According to HSE06 hybrid DFT, a Si3≡C• dangling bond near the SiO$_{2}$/4H-SiC(11-20) interface (site 0.9 Å into 4H-SiC from slab interface 1) (remark: one site in one model; one charge is only metastable; this method failed its lab check) has a thermodynamic charge-state transition energy (+1/0) measured from the valence band top of 4H-SiC of -0.14 eV.